Computed values

According to HSE06, the ordered Hg₀.₄Cd₀.₄Zn₀.₂Te (001) surface (I4̄m2) (half a layer of Hg termination above Te and Hg, from the bulk band edges) has an electron affinity (EA) of 4.30 eV.
According to r2SCAN+rVV10, the La₂OSe₂ (001) surface (Pnma) (Se termination above La, La, O, Se and Se, from the bulk band edges) has an electron affinity (EA) of 3.91 eV.